Calculated properties

| compound | space group | method | result |
|---|---|---|---|
| BaHCl3 | P21/c | r²SCAN+rVV10 | barium 5p occupation number per atom 6.0; barycentre of the filled part of the Ba 5p band referenced to the valence band edge E_v -10.43 eV; hydrogen 1s occupation number per atom 0.5; barycentre of the filled part of the H 1s band referenced to the valence band edge E_v -5.22 eV; chlorine 3p occupation number per atom 5.6; barycentre of the filled part of the Cl 3p band referenced to the valence band edge E_v -1.20 eV |
| monoclinic YAcFe2O6 | Cm | r²SCAN+U | actinium 5f occupation number per atom 0.5; barycentre of the filled part of the Ac 5f band referenced to the valence band edge E_v -2.78 eV; oxygen 2p occupation number per atom 5.0; barycentre of the filled part of the O 2p band referenced to the valence band edge E_v -2.59 eV |